PBEsol on HSE06 geometries gives a substitutional Zn atom in Si (silicon) (charge -1, spin 1/2, about Cs symmetry, nucleus: Si with 4 Si at 2.36 Å, 5.94 Å from the atom with the most spin, mean of 2 alike) a Voronoi atomic spin population ρ of 0.028 electrons.
r2SCAN on HSE06 geometries predicts that O on C's site next to a vacancy of Si in 4H-SiC [P63mc] (4H polytype, charge 0, spin 1, on the hexagonal site of C and the quasi-cubic site of Si, about Cs symmetry, nucleus: Si with 4 C at 1.82 to 1.92 Å, 3.67 Å from the atom with the most spin) has a Voronoi atomic spin population ρ of 0.000 electrons.